Computed values

crystal & method & remark & result \\
\hline
R3̄c RhF₃(011̄2) covered by Pm3̄m LiTl(110) & r²SCAN+rVV10 & - & minimum distance across the interface d_min 1.77 angstrom; interface dipole potential -4.13 eV \\
Pmmn CuTe(001) on C2/m Zn2V2O7(110) & r²SCAN+rVV10 with HSE06 band edges & this method failed a lab check: a barrier's change between two metals on one substrate & ΦBn 0.46 eV; ΦBp 2.99 eV \\
P3̄m1 HfSe₂(0001) covered by I4/mmm ZrH₂(101) & r²SCAN+rVV10 & - & minimum distance across the interface d_min 2.54 angstrom; interface dipole potential -1.19 eV \\
SiGe (Ge content 96.875%)/AlAsSb (Sb content 12.5%) heterojunction grown on GaAs(110) & HSE06+SOC & this method failed a lab check: barrier for electrons & band offset CBM(AlAs₀.₈₇₅Sb₀.₁₂₅) − CBM(Si₀.₀₃₁₂₅Ge₀.₉₆₈₇₅) -0.063 eV \\
Pm3̄m TmMg(100)/R3̄m SrCeN₂(101̄4) stack & r²SCAN+rVV10 with HSE06 band edges & this method failed a lab check: a barrier's change between two metals on one substrate; 4f levels left out & ΦBn 0.17 eV; ΦBp 1.80 eV \\
Ti(101̄0)/1L MoTe₂ junction & r²SCAN+rVV10 with HSE06 band edges & the sheet didn't stay whole; this method failed a lab check: a barrier's change between two contacts, against spectra & ΦBn 0.742 eV; ΦBp 0.634 eV \\
baddeleyite-type HfO₂(1̄11) with a Co(0001) overlayer & r²SCAN+rVV10 & - & metal–substrate distance 1.47 angstrom \\
Ia3̄ Dy₂O₃(110) covered by P3̄m1 PtTe₂(0001) & r²SCAN+rVV10 & this method failed a lab check: work of separation & work of interfacial separation 0.49 J/m² \\